DFT (PBEsol) predicts that HfNb2V3N6 (space group P312) (remark: without LO-TO splitting) has a top zone-centre optical mode of 629 cm^-1.

MGGAC gives YScZn2Ga2 (space group P-3m1) a DOS within ~0.2 eV of E<sub>F</sub> of 0.421 states/eV per atom.